DFT results

| formula | space group | system | theory | remark | result |
|---|---|---|---|---|---|
| Al2TaNbS8 | C2, #5 | biaxial ε∥ = +1.5%, (001) plane | PBEsol | doubtful | directional harmonic mean hole mass ⟨1/mh*⟩⁻¹ 1.087 m₀ |
| Pb6OS5 | C2/m, #12 | - | PBE | - | directional harmonic mean hole mass ⟨1/mh*⟩⁻¹ 0.154 m₀ |
| CdZnIn4O8 | F-43m, #216 | +1.5% [001] uniaxial strain | r2SCAN | doubtful | directional harmonic mean hole mass ⟨1/mh*⟩⁻¹ 2.601 m₀ |
| SiSn | P6_3mc, #186 | - | r2SCAN | - | directional harmonic mean hole mass ⟨1/mh*⟩⁻¹ 0.128 m₀; Voigt–Reuss–Hill shear modulus 42.37 GPa; Hill-averaged Young's modulus 103.9 GPa; C11 126.3 GPa; C12 37.38 GPa |
| Ge2Sn3SiN8 | Pm, #6 | biaxial ε∥ = +0.75%, (100) plane | PBE | doubtful | directional harmonic mean hole mass ⟨1/mh*⟩⁻¹ 2.171 m₀ |
| WMo3O12 | Pm, #6 | - | LDA | - | directional harmonic mean hole mass ⟨1/mh*⟩⁻¹ 1.734 m₀ |
| GaAl3N4 | C2/m, #12 | - | AM05 | - | directional harmonic mean hole mass ⟨1/mh*⟩⁻¹ 0.650 m₀ |
| PbZnSeTe | P3m1, #156 | constrained to the PbCdSeTe lattice | PBEsol | - | directional harmonic mean hole mass ⟨1/mh*⟩⁻¹ 0.533 m₀ |
| ReSSe | P-1, #2 | biaxial ε∥ = +1%, (001) plane | PBE+D3(BJ) | - | directional harmonic mean hole mass ⟨1/mh*⟩⁻¹ 0.742 m₀; strain-induced change in total energy 3.094 meV/atom; average in-plane stress (tensile positive) 2.615 GPa |
| WMo3Te8 | Imm2, #44 | biaxial ε∥ = -1%, (010) plane | rev-vdW-DF2 | - | directional harmonic mean hole mass ⟨1/mh*⟩⁻¹ 0.669 m₀; strain-induced change in total energy 2.553 meV/atom; average in-plane stress (tensile positive) -1.571 GPa |
| cubic barium titanium oxide | Pm-3m, #221 | ε = +1% along [110], all other strain components zero | GLLB-SC | doubtful | directional harmonic mean hole mass ⟨1/mh*⟩⁻¹ 1.326 m₀ |
| SnGe7S8 | Cm, #8 | - | rVV10 | - | directional harmonic mean hole mass ⟨1/mh*⟩⁻¹ 0.581 m₀ |